formula & symmetry & case & theory & result \\
\hline
ZnPtTaSc & No. 99 & - & DFT (PBEsol) & DOS within ~0.2 eV of E$_{F}$ 0.682 states/eV per atom; mean Fermi velocity ⟨v$_{F}$⟩ 3.781 10⁵ m/s \\
WZrSi$_{4}$ & No. 12 & - & DFT (PBE) & enthalpy of formation -0.35 eV atom⁻¹ \\
Ag$_{3}$LiCl$_{4}$ & No. 215 & - & PET-OMat-S (machine-learned potential) & G$_{VRH}$ 4.58 GPa; Young's modulus E in the Hill approximation 13.02 GPa; elastic tensor component C$_{11}$ 30.72 GPa; elastic tensor component C$_{12}$ 25.79 GPa; elastic tensor component C$_{44}$ 6.94 GPa; polycrystalline Poisson's ratio ν (Hill average) 0.421 \\
Pb$_{4}$S$_{3}$Se & No. 166 & - & MACE-MPA-0 (machine-learned potential) & volume 28.0 Å3/atom \\
CdCl2 & R-3m & on the lattice of CdBr2 & PBE+D3(BJ) & K$_{0}$ 6 GPa \\
W$_{2}$GaCuO$_{8}$ & No. 15 & under biaxial strain of -2% in the (100) plane & PET-MAD-S 1.6 (machine-learned potential) & strain energy 6.595 meV per atom; mean in-plane stress σ$_{∥}$ (positive = tensile) -4.947 GPa \\
GaAl$_{2}$P$_{2}$As & No. 156 & uniaxial strain ∥ [11$\bar{2}$0]: +1% & GFN1-xTB (tight binding) & strain energy 0.626 meV per atom; σ (uniaxial, tension positive) 0.905 GPa \\
PtHfS$_{4}$ & No. 10 & -3.6% biaxial strain parallel to (100), zero out-of-plane strain & GW (G₀W₀@PBE) & calculated band gap 1.18 eV \\
Ag3Au3Sn2 & R-3m & - & DFT (PBE) & calculated band gap 0.00 eV \\
Ta$_{2}$AgLiO$_{6}$ & No. 146 & under biaxial strain of -3% in the (0001) plane & DFT (PBE) & strain component in the direction normal to (0001) 2.240 % \\
cubic disodium tungstate & - & -4.5% axial strain along [111] at fixed cross-section & DFT (r2SCAN) & calculated direct gap E$_{g}$,dir 5.755 eV \\
NbZrHfN$_{3}$ & No. 107 & under biaxial strain of +2% in the (110) plane & MACE-MPA-0 (machine-learned potential) & strain energy 14.95 meV per atom; mean in-plane stress σ$_{∥}$ (positive = tensile) 9.774 GPa \\